Simulation summary

compound; space group; system; method; remark; result
face-centered cubic Ag; -; Ta(Ag); r2SCAN meta-GGA; the same calculation in PBEsol missed its lab check; isotropic principal value of the elastic dipole (positive if it expands the crystal) 0.2 eV
TaC; Fm-3m; in tension along [100], other stresses relaxed; r2SCAN meta-GGA; -; Young's modulus (at small strain) 757 GPa